Simulation summary

At the r²SCAN+rVV10 level, a (0001)-oriented surface of Hf₅NiSb₃ (P6₃/mcm) (no spin) shows a surface energy per unit area of 1.73 J m-2.
According to r2SCAN, a (011)-oriented surface of Ti₅Rh₆Al (Immm) has a surface energy per unit area of 2.32 J m-2.
According to PBEsol, a (001)-oriented surface of Y₂NiGaSn₅ (Amm2) (no spin) has a surface energy per unit area of 0.93 J m-2.
According to r2SCAN, a (001)-oriented surface of chalcopyrite-type AgFeS₂ (remark: may be polar) has a surface energy per unit area of 0.73 J m-2.
According to r2SCAN, a (211)-oriented surface of Nb₄W₅ (I4/mmm) has a surface energy per unit area of 3.22 J m-2.
According to r2SCAN, a (201̄)-oriented surface of Nd₃CuGe₃ (C2/m) has a surface energy per unit area of 0.78 J m-2.
According to r2SCAN, a (213̄0)-oriented surface of Zr₄Zn₃ (P6/mmm) has a surface energy per unit area of 1.85 J m-2.
At the r2SCAN level, the (10-13) surface of YHf2B6 (P6/mmm) shows a surface energy per unit area of 2.69 J m-2.
At the r²SCAN+rVV10 level, a (011)-oriented surface of BaErCuS₃ (Cmcm) shows a surface energy per unit area of 0.75 J m-2.
At the r2SCAN level, a (110)-oriented surface of Ta₄BeB₃ (Pmm2) shows a surface energy per unit area of 3.50 J m-2.
According to r2SCAN, a (101)-oriented surface of AgCuZnSnTe₄ (I4̄) has a surface energy per unit area of 0.31 J m-2.
At the r²SCAN+rVV10 level, a (110)-oriented surface of Y₂Zr₃Si₄ (P4₁2₁2) shows a surface energy per unit area of 1.80 J m-2.
At the r2SCAN level, a (110)-oriented surface of Ba₄Sb₂O (I4mm) shows a surface energy per unit area of 0.48 J m-2.
At the r²SCAN+rVV10 level, a (110)-oriented surface of ScZn₂Ge (P4/mmm) shows a surface energy per unit area of 1.44 J m-2.
According to r²SCAN+rVV10, the (10-1) surface of patronite VS4 (C2/c) has a surface energy per unit area of 0.18 J m-2.
According to r2SCAN, the (110) surface of SrPdSi (P213) has a surface energy per unit area of 1.09 J m-2.